[HSE06 ΔSCF] amorphous Al2O3 on amorphous InGaZnO4, O atom (bonded to 2 Al at 1.69 to 1.82 Å and 1 Ga at 1.84 Å; 3.2 Å from the defect's centre; 0.1 Å into the amorphous Al2O3 from the interface) at an O vacancy with added F (charge +1; 0.7 Å into the amorphous Al2O3 from the interface) in a stack (remark: atoms' shifts narrowly missed their lab check; one small model of the interface; includes a wider rearrangement of the stack): O 1s binding energy shift relative to the average inside the defect-free amorphous Al2O3 = 0.17 eV
[PBEsol ΔSCF on r²SCAN geometries] MgO in Fm-3m, No. 225, complex formed by substitutional Na on the Mg site and substitutional Al on the Mg site, charge 0, atom: O with 1 Al at 1.94 Å, 4 Mg at 2.02 to 2.27 Å and 1 Na at 2.22 Å, 1.9 Å from the defect (remark: such values missed their lab check): O 1s core-level binding energy shift from the defect-free crystal = 0.01 eV
[HSE06 ΔSCF on r²SCAN+rVV10 geometries] hydroxylated bixbyite Y2O3(111) substrate with 3.1 × 10¹⁴ bridging OH groups/cm², O atom (in ClMoO2; bonded to Mo, and to Y of the surface) of reacted MoO2Cl2 (split into ClMoO2 (on O and Y) and Cl (on Y)), coverage 0.52 × 10¹⁴ cm⁻² (remark: not checked against measurements; other products may be lower): chemical shift ΔEb of the oxygen 1s binding energy relative to oxygen bonded to molybdenum in MoO2Cl2 vapour = -4.28 eV
[r²SCAN ΔSCF on HSE06 geometries] HfO2/SiO2 on Si0.75Ge0.25(001) pseudomorphically strained to Si, O atom (bonded to 2 Si at 1.67 Å with an angle of 158°; 1.3 Å from the defect's centre; 0.4 Å into the Si0.75Ge0.25 from the Si0.75Ge0.25/SiO2 interface at the channel's upper face) at a Si vacancy (charge -1; spin moment 1 μB; 1.7 Å into the Si0.75Ge0.25 from the Si0.75Ge0.25/SiO2 interface at the channel's upper face) in a stack (remark: atoms' shifts narrowly missed their lab check; one small model of the interface; the alloy is an ordered stand-in; the mean of any spin-split line; atoms move off their sites): O 1s core-level shift relative to the same atom in the defect-free structure = -0.44 eV
[r²SCAN ΔSCF on r²SCAN+rVV10 geometries] amorphous Si3N4 surface with F and NH densities of 4.3 and 4.3 nm⁻², respectively, O atom (bonded to N of the surface) of reacted O3 (split into O (on N) and O2 (on Si)), coverage 0.86 × 10¹⁴ cm⁻² (remark: not checked against measurements; one small patch, and a learned potential made the glass; the surface is metastable, as it has a lower form; other products may be lower; less sure, as electrons probably drifted into a level that the hole pulls down): O 1s core-level shift (CLS) from O bonded to O in the free O3 molecule = -4.10 eV, screening contribution to the O 1s binding energy shift vs. O bonded to O in gaseous O3 = -2.51 eV
[HSE06 ΔSCF] amorphous HfO2 on amorphous InGaZn4O7, O atom (bonded to 1 H at 1.02 Å, 1 Ga at 1.84 Å and 1 Hf at 2.15 Å; bonded to the added H; at the interface) at an O vacancy with added 2 H (charge +4; 1.8 Å into the amorphous HfO2 from the interface) in a stack (remark: atoms' shifts narrowly missed their lab check; one small model of the interface; includes a wider rearrangement of the stack; the passivant doesn't stay bonded at the defect): O 1s core-level shift relative to the same atom in the defect-free structure = 1.97 eV
[HSE06 ΔSCF] amorphous Al2O3 on amorphous SiO2, O atom (bonded to 1 H at 0.97 Å, 1 Si at 1.68 Å and 1 Al at 2.01 Å; bonded to the added H; 0.5 Å into the amorphous SiO2 from the interface) at an O vacancy with added 2 H (charge +4; 1.4 Å into the amorphous Al2O3 from the interface) in a stack (remark: atoms' shifts narrowly missed their lab check; one small model of the interface; includes a wider rearrangement of the stack; an unsure alignment; the passivant doesn't stay bonded at the defect; includes this model's interface dipole): O 1s binding energy shift relative to the average inside the defect-free amorphous Al2O3 = 4.18 eV
[PBEsol ΔSCF on r²SCAN+rVV10 geometries] clean rutile SnO2(110) surface, O atom (in CHO2; bonded to C, and to Sn of the surface; one of 2 alike) of reacted HCOOH (split into CHO2 (on Sn) and H (on O)), coverage 0.78 × 10¹⁴ cm⁻² (remark: not checked against measurements; other products may be lower): chemical shift ΔEb of the oxygen 1s binding energy relative to oxygen bonded to carbon in HCOOH vapour = -0.20 eV
[HSE06 ΔSCF on r²SCAN geometries] a-InGaZnO (In:Ga:Zn = 2:3:1), O atom (of a hydroxyl; neighbours Ga at 2.01 Å (which has 5 O), In at 2.18 Å (6 O), In at 2.38 Å (6 O); H at 0.972 Å; 0.97 Å from the defect) at interstitial H (charge +1; as a hydroxyl; nearest metals Ga at 2.5 Å, In at 2.6 Å, In at 2.8 Å, In at 2.8 Å and In at 3.1 Å) (remark: a learned potential made the glass; without the cell's charged background, about 0.2 eV higher per unit of positive charge): XPS chemical shift ΔEb of the O 1s level relative to its mean in the defect-free film = 1.49 eV
[PBEsol ΔSCF on HSE06 geometries] HfSiO4 on Si(001), O atom (bonded to 2 Si at 1.65 Å with an angle of 143°; 1.7 Å from the defect's centre; at the interface) at a Si dangling bond (backed by two Si and one O) (charge 0; spin moment 1 μB; 0.6 Å into the Si from the interface) in a stack (remark: atoms' shifts narrowly missed their lab check; one small model of the interface; the mean of any spin-split line): O 1s binding energy shift relative to the average inside the defect-free amorphous HfSiO4 = -0.41 eV
[r²SCAN ΔSCF on HSE06 geometries] HfO2/Si(001) interface, O atom (bonded to 2 Si at 1.66 to 1.67 Å with an angle of 142°; 1.7 Å from the defect's centre; 0.1 Å into the amorphous HfO2 from the interface) at a Si dangling bond (backed by two Si and one O) (charge 0; spin moment 1 μB; 0.5 Å into the Si from the interface) in a stack (remark: atoms' shifts narrowly missed their lab check; one small model of the interface; the mean of any spin-split line): O 1s core-level shift relative to the same atom in the defect-free structure = -0.08 eV
[HSE06 ΔSCF on r²SCAN+rVV10 geometries] (101)-oriented α-cristobalite SiO2 with 4.9 × 10¹⁴ surface Si-CH3 groups/cm², O atom (in O4Ru; bonded to Ru, and to Si of the surface) of reacted RuO4 (turned into CH3O4Ru (with CH3 from the slab, on Si)), coverage 0.61 × 10¹⁴ cm⁻² (remark: not checked against measurements; other products may be lower): chemical shift ΔEb of the oxygen 1s binding energy relative to oxygen bonded to ruthenium in RuO4 vapour = -2.85 eV
[HSE06 ΔSCF on r²SCAN+rVV10 geometries] bare anatase TiO2(101), O atom (bonded to H and C; donating an H bond to O) of intact adsorbed acetic acid, coverage 0.86 per nm² (remark: not checked against measurements): BE(O 1s) − BE(O 1s of O bonded to H and C in gaseous AcOH) = -1.10 eV
[r²SCAN ΔSCF on HSE06 geometries] SiO2/Si(110) interface, O atom (bonded to 2 Si at 1.61 to 1.63 Å with an angle of 160°; 3.5 Å from the defect's centre; 2.8 Å into the amorphous SiO2 from the interface) at a Si dangling bond (backed by two O and one Si) with added SH (charge 0; 2.1 Å into the amorphous SiO2 from the interface) in a stack (remark: atoms' shifts narrowly missed their lab check; one small model of the interface): O 1s core-level shift relative to the same atom in the defect-free structure = 0.19 eV
[PBEsol ΔSCF on r²SCAN geometries] 4H-SiC, complex formed by an O interstitial defect and antisite Si on the C sublattice, 4H polytype, charge 0, on the C site with 4 Si at 1.89 Å, atom: O with 2 Si at 1.59 to 1.61 Å, part of the defect (remark: such values missed their lab check): O 1s XPS chemical shift vs. O on the C site (q = +2) = -3.00 eV
[r²SCAN ΔSCF] amorphous In2O3, O atom (of a hydroxyl; neighbours In at 2.15 Å (which has 6 O), In at 2.25 Å (6 O), In at 2.27 Å (6 O); H at 0.992 Å; 0.99 Å from the defect) at interstitial H (charge +1; as a hydroxyl; nearest metals In at 2.6 Å, In at 2.6 Å, In at 2.6 Å, In at 2.7 Å and In at 2.8 Å) (remark: a learned potential made the glass; without the cell's charged background, about 0.2 eV higher per unit of positive charge): XPS chemical shift ΔEb of the O 1s level relative to its mean in the defect-free film = 1.90 eV
[LAK ΔSCF on r²SCAN geometries] m-ZrO2(010) with TiN(001) top and bottom electrodes and 5.5 additional O atoms per nm², O atom (bonded to 1 Al at 1.71 Å and 2 Zr at 1.99 to 2.74 Å; bonded to the added Al; 2.1 Å into the monoclinic ZrO2(010) from the electrode's outer plane) at Al on Ti's site (1.0 Å outside the electrode's outer plane) in a stack (remark: atoms' shifts narrowly missed their lab check; one small model of the interface; atoms move off their sites; the shift's zero is unsure by a few tenths of an eV): O 1s XPS chemical shift relative to the average binding energy 3–5.5 Å from the metal electrode in defect-free monoclinic ZrO2(010) = -0.07 eV
[PBEsol ΔSCF on HSE06+D3(BJ) geometries] a-HfO2-coated WS2 monolayer, O atom (bonded to 3 Hf at 2.04 to 2.51 Å; 1.9 Å from the defect's centre; 2.8 Å into the amorphous HfO2 from the interface) at an O vacancy (charge +2; 2.1 Å into the amorphous HfO2 from the interface) in a stack (remark: atoms' shifts narrowly missed their lab check; one small model of the interface; includes a wider rearrangement of the stack): O 1s binding energy shift relative to the average inside the defect-free amorphous HfO2 = 0.37 eV, O 1s binding energy shift due to initial-state effects, relative to the line averaged over the interior of the amorphous HfO2 before the defect is introduced = 0.51 eV, final-state shift ΔEFS(O 1s) vs. the mean line inside a-HfO2 without the defect = -0.14 eV
[LAK ΔSCF on r²SCAN geometries] amorphous Ga-Zn-O with Ga:Zn = 1:5, O atom (neighbours Ga at 1.84 Å (which has 4 O), Zn at 1.90 Å (4 O), Zn at 1.96 Å (4 O); 3.99 Å from the defect) at an O vacancy holding two H (charge 0; as two H on metals; the missing O was bonded to 4 Zn; nearest metals Zn at 1.6 Å, Zn at 2.1 Å, Zn at 2.1 Å, Zn at 2.7 Å and Zn at 3.5 Å) (remark: not checked against measurements; a learned potential made the glass; includes a lasting rearrangement of the glass): XPS chemical shift ΔEb of the O 1s level relative to its mean in the defect-free film = 0.12 eV
[HSE06 ΔSCF on r²SCAN geometries] zinc-blende GaP in F-43m, N on P's site next to O on P's site, charge +1, atom: O with 3 Ga at 2.01 Å, part of the defect (remark: such values missed their lab check; one k-point can split like atoms by about 0.3 eV): O 1s XPS chemical shift vs. O on the P site (q = +1) = -0.04 eV
[HSE06 ΔSCF on r²SCAN geometries] amorphous Ga-Zn oxide (Ga:Zn = 1:1), O atom (neighbours Ga at 1.84 Å (which has 4 O), Ga at 1.92 Å (4 O), Zn at 1.98 Å (3 O); 2.45 Å from the defect) at an O vacancy holding one H (charge +1; as H on metal; the missing O was bonded to 1 Ga and 3 Zn; nearest metals Zn at 1.9 Å, Zn at 1.9 Å, Ga at 2.0 Å, Zn at 2.4 Å and Zn at 3.7 Å) (remark: not checked against measurements; a learned potential made the glass; without the cell's charged background, about 0.2 eV higher per unit of positive charge): XPS chemical shift ΔEb of the O 1s level relative to its mean in the defect-free film = 0.07 eV
[r²SCAN ΔSCF] a-InGaZnO (In:Ga:Zn = 5:1:6), O atom (of a hydroxyl; neighbours Zn at 1.94 Å (which has 4 O), In at 2.13 Å (3 O); H at 0.979 Å; 0.98 Å from the defect) at interstitial H (charge -1; as a hydroxyl; nearest metals Zn at 2.6 Å, In at 2.7 Å, Ga at 2.8 Å, Zn at 2.8 Å and In at 2.8 Å) (remark: a learned potential made the glass; it may ionize in a larger cell; metals trap two of the electrons, and in HSE06 such forms are almost never as stable as charge +1; without the cell's charged background, about 0.2 eV higher per unit of positive charge): XPS chemical shift ΔEb of the O 1s level relative to its mean in the defect-free film = 0.75 eV
[r²SCAN ΔSCF] amorphous Ga-Zn-O with Ga:Zn = 2:1, O atom (of those within 4 Å) whose 1s level changes most at an O vacancy (charge +2) (remark: not checked against measurements; a learned potential made the glass; without the cell's charged background, about 0.2 eV higher per unit of positive charge; some sites include a lasting rearrangement of the glass): mean O 1s binding energy of 34 sites minus that of all O atoms in the defect-free film = 0.41 eV, O 1s binding energy minus its mean over O atoms in the defect-free film, lowest of 34 sites = -0.62 eV, Eb(O 1s, highest of 34 sites) − Eb(O 1s, defect-free film mean) = 1.26 eV, mean core-level binding-energy shift ΔEB of O 1s (14 sites bonded to 2 Ga and 1 Zn, zero at the O average of the defect-free film) = 0.32 eV, mean core-level binding-energy shift ΔEB of O 1s (3 sites bonded to 2 Ga and 2 Zn, zero at the O average of the defect-free film) = 0.41 eV, ΔEB(O 1s) relative to the O average in the defect-free film (mean of the 9 sites coordinated to 3 Ga) = 0.76 eV
[PBEsol ΔSCF on r²SCAN+rVV10 geometries] 0.25 ML O(fcc)/Ir(111)-(2×2), O atom (in C3CoNO4; bonded to N) of reacted Co(CO)3(NO) (split into C2CoNO3 (on Ir) and CO (on Ir and O)), coverage 0.98 × 10¹⁴ cm⁻² (remark: not checked against measurements; other products may be lower): O 1s BE shift (after adding the work function of the surface without adsorbates, reference: O attached to N in Co(CO)3(NO) vapor) = -3.47 eV